Calculated properties

crystal  space group  functional  electronic contribution to the dielectric constant from r2SCAN  measured
BeThB2O6  Pca2_1, orthorhombic  r2SCAN  3.96  -
Cs4K2(O2)3  Immm, orthorhombic  r2SCAN  2.78  -
V2O5  Cmcm, orthorhombic  r2SCAN  9.49  V2O5 (Pmmn): electronic permittivity = 4
MoO3  P31m, trigonal  r2SCAN  4.76  MoO3 (Pnma): electronic permittivity = 5.31
Ba3I5Cl  Amm2, orthorhombic  r2SCAN  4.00  -
CsCu2Br3  Cmcm, orthorhombic  r2SCAN  3.67  -
K2Hg3Se4  Ibam, orthorhombic  r2SCAN  5.79  -
rhombohedral CaUO4  -  r2SCAN  5.63  -